[PBEsol] diffusion of the interstitial Al along the (11-21) twin boundary in WC-type TaN (remark: not checked against measurements; some host atoms leave their sites in the lowest form): energy barrier to migration along [11-2-6] = 3.87 eV
[RPBE on r²SCAN geometries] Ni2Si (Pnma, orthorhombic), interstitial Cd (Cd(i)) diffusion, lattice parameters b < a < c (remark: not checked against measurements; the whole cell distorts, so it may depend on the cell's size): activation energy for migration in the [010] direction = 1.33 eV, migration barrier in all three dimensions = 1.52 eV, dissolution energy of Cd at the rate-limiting saddle point (reference: bulk cadmium) = 6.14 eV
[r²SCAN] diffusion of the pair of substitutional Sn and a vacancy on Si sites in bulk fluorite NiSi2 (remark: not checked against measurements): activation energy for migration = 1.49 eV
[r²SCAN] NbAl3 (I4/mmm, tetragonal), Pt diffusion via vacancies, replacing aluminum, with an aluminum-site vacancy as its partner (remark: not checked against measurements; activation energies built on it missed their lab check): migration barrier in all three dimensions = 2.16 eV, energy of the highest solute–vacancy exchange transition state above the lowest-energy solute–vacancy pair = 2.16 eV
[DD-PBE0] diffusion of the O self-interstitial along the (120) twin boundary in monoclinic HfO2, with charge -2 (remark: the same calculation in r2SCAN missed its lab check; no finite-size charge correction; may depend on the cell's width): migration activation energy in-plane, at right angles to [001] = 1.39 eV, lowest-direction migration energy relative to bulk = 0.08 eV
[PBEsol on r²SCAN geometries] Ti (P6_3/mmc, hexagonal), Be diffusion via vacancies, replacing titanium, with a titanium-site vacancy as its partner (remark: not checked against measurements): migration barrier within the (001) plane = 0.99 eV, upper limit on the migration energy for diffusion in all three dimensions = 1.17 eV, energy of the highest solute–vacancy exchange transition state above the lowest-energy solute–vacancy pair = 0.99 eV, solute–vacancy binding energy (positive = attractive) = 0.01 eV
[PBEsol] diffusion of the pair of substitutional F and a vacancy on N sites along the Σ5 (310)[001] symmetric tilt grain boundary in rock-salt TiN (remark: not checked against measurements): energy barrier to migration along [001] = 3.04 eV, energy barrier to migration along [1-30] = 2.67 eV, lowest-direction migration energy relative to bulk = -0.23 eV, migration barrier in the easiest direction minus the bulk's, plus the segregation energy = -2.15 eV
[PBEsol on r²SCAN geometries] OsAl (Pm-3m, cubic), Fe diffusion via vacancies, replacing osmium, with an osmium-site vacancy as its partner (remark: not checked against measurements; an upper bound; activation energies built on it missed their lab check): migration barrier in all three dimensions = 2.85 eV, energy of the highest solute–vacancy exchange transition state above the lowest-energy solute–vacancy pair = 2.22 eV